Q: What does SevenNet-l3i5 (machine-learned potential) give for an Al atom occupying a Cd lattice site (Al(Cd)) in Cd1 Ge2 Si1 Te5 (P3m1, no. 156) (1 of 4 replaced) (remark: doubtful: it includes the strain energy of another functional's geometry)?
A: The ΔE_sub is -0.77 eV.

Q: What does PBE+D3(BJ) give for P substituting for S (3-fold site) in Sb2S3 (C2/m) (1 in 18)?
A: The ΔE_sub is 1.43 eV.

Task: estimate the PET-OMat-S (machine-learned potential) result for a Sn atom occupying an Al lattice site (Sn(Al)) (next to 8 Al, 3 Nb and 1 Ta) in ordered Ta0.5Nb0.5Al3 (C2/m, no. 12) (1 of 18 replaced).
Answer: ΔE_sub 1.10 eV

Task: estimate the SevenNet-0 (machine-learned potential) result for B substituting for Si (site 2 of 2) in Ge5Si (P3m1) (1 in 6).
Answer: ΔE_sub 1.26 eV

Task: estimate the DFT-PBE result for a Sn atom occupying a P lattice site (Sn(P)) in F6 Li1 P1 (R-3, no. 148) (ε_biaxial = +3%, strain plane (0001) in the ordered-cell basis, doping level 1/4).
Answer: ΔE_sub 4.19 eV

Q: What does DFT-PBEsol give for an Al atom occupying a Ge lattice site (Al(Ge)) (site 1 of 2) in ordered GeS0.5Te0.5 (Cm, no. 8) (1 of 18 replaced)?
A: The ΔE_sub is -0.42 eV.

Q: What does optB88-vdW give for a Bi atom occupying a Se lattice site (Bi(Se)) (site 3 of 3) in S1 Se1 Ti1 (P3m1, no. 156) (1 of 12 replaced) (remark: doubtful: it includes the strain energy of another functional's geometry)?
A: The ΔE_sub is 1.78 eV.

Q: What does MACE-MPA-0 (machine-learned potential) give for a Co atom occupying a Ru lattice site (Co(Ru)) in Nb1 Ru2 Ti1 (P4/mmm, no. 123) (1 of 16 replaced)?
A: The ΔE_sub is 0.52 eV.